GAM run on Sc₂FeZn₄Ge₂ in I4/mmm, #139, cell parameters taken from Sc₂FeAl₄Ge₂ finished: theoretical E_g = 0.00 eV
PBEsol run on Fe₁₃Ge₃ in Pm-3m, #221, +0.75% uniaxial strain parallel to [110] finished: DOS within ~0.4 eV of E_F = 0.972 states/eV per atom, spin polarisation near the Fermi level = -2.32 %, largest local spin magnetic moment μ_spin = 2.484 μB, strain energy E_s = 0.398 meV/atom, applied uniaxial stress (σ > 0 for tension) = 1.562 GPa
r2SCAN run on Pb₃MgHg₂Te₆ in Cmmm, #65, under 2 GPa finished: lattice parameter along the a axis = 6.274 Å, lattice parameter b = 18.41 Å, c = 6.280 Å, density = 8.300 g/cm^3, avg. NN distance r_NN = 3.013 Å, shortest Te–neighbor distance in the first coordination shell = 2.862 Å
PET-OMAD-S (machine-learned potential) run on Ru₅RhPt₂ in P3m1, #156 finished: c44 = 82.44 GPa, ν_VRH = 0.320, aggregate compressional wave velocity V_P = 5.587 km/s, transverse sound velocity v_t of the polycrystalline aggregate = 2.876 km/s, elastic Debye temperature θ_D = 400.2 K